Computed values

compound  symmetry  case  functional  remark  electron effective mass [m_e]
Mg2Cd2S3Se  Cmmm  -  r2SCAN  -  0.21
ordered Mg0.5Hg0.5Se  R3m  at 4.5 GPa  PBEsol+U  -  0.05
HfSn3O8  C222  -  PBEsol  -  0.32
scheelite-type AgTcO4  I41/a  +2% uniaxial strain along [001]  PBEsol  doubtful  1.02
InYAl4N6  Cm  -  PBEsol  -  0.26
Cu2InAlO4  P-3m1  -  PBE+U  -  0.37
PAsO4  Pnma  -1.6% biaxial strain in the (001) plane  PBE+D3(BJ)  -  1.17
ordered Zn0.5Cd0.5Te  P3m1  -1.5% uniaxial strain along [11-20]  PBE  -  0.06